r2SCAN+rVV10 run on GaSiSe (R-3m) finished: formation energy = -0.45 eV per atom
r2SCANh run on CsSnBi (C2221, orthorhombic) finished: formation energy = -0.39 eV per atom
r2SCAN run on Fe2Ni (Immm) finished: formation energy = -0.04 eV per atom
r2SCAN run on Rh3Zn2Al (P-3m1, trigonal) finished: formation energy = -0.72 eV per atom
r2SCAN run on BaLa2Nb2WO12 (C2/c, monoclinic) finished: formation energy = -3.20 eV per atom
r2SCAN run on Hf4N (Pm-3m) finished: formation energy = -0.76 eV per atom
r2SCAN run on Fe2Ga (Cmmm, orthorhombic) finished: formation energy = -0.10 eV per atom
r2SCAN+rVV10 run on Ge2Se3 (Cmcm, orthorhombic) finished: formation energy = -0.24 eV per atom
r2SCAN run on ScCu3Ga2 (P-3m1, trigonal) finished: formation energy = -0.30 eV per atom
r2SCAN+rVV10 run on TlSbSe2 (P21/m) finished: formation energy = -0.39 eV per atom
r2SCAN run on CaSn6Os2F6 (Fm-3m, cubic) finished: formation energy = -1.73 eV per atom
r2SCAN run on BaSrSn (F-43m) finished: formation energy = -0.72 eV per atom
r2SCAN+U run on Lu2MoO6 (P321, trigonal) finished: formation energy = -3.10 eV per atom
r2SCAN run on hexagonal BaAl2O4 (P63) finished: formation energy = -3.33 eV per atom; vs experiment: BaAl2O4 (hexagonal, P63): formation enthalpy -2324.2 kJ/mol (298 K)
r2SCAN+rVV10 run on SnF3 (P42/mcm, tetragonal) finished: formation energy = -2.63 eV per atom
r2SCAN+rVV10 run on Cs5SnBi2P (Pnma) finished: formation energy = -0.52 eV per atom
HSE06 run on CsCuGeSe3 (P4cc) finished: formation energy = -0.67 eV per atom
r2SCAN run on Pt5SbSe3 (P-1, triclinic) finished: formation energy = -0.37 eV per atom
r2SCAN run on Li5Be12Al12 (I-43m, cubic) finished: formation energy = 0.05 eV per atom
r2SCAN+rVV10 run on W3Mo (Pm-3n, cubic) finished: formation energy = 0.13 eV per atom
r2SCAN run on W3MoOs4 (Pmm2, orthorhombic) finished: formation energy = 0.11 eV per atom
r2SCAN+rVV10 run on ZnIn4SnN6 (P21, monoclinic) finished: formation energy = -0.14 eV per atom
r2SCAN run on Ba7Bi6InO21 (R-3, rhombohedral) finished: formation energy = -2.02 eV per atom
r2SCANh run on Zn3Zr2TiN6 (Pna21) finished: formation energy = -1.09 eV per atom